HSE06 with spin-orbit coupling predicts that triclinic MgMoO3 [P-1] has a difference between the direct and fundamental band gaps (HSE06+SOC) of 0.11 eV and a decrease in the HSE06 bandgap on including SOC of -0.01 eV.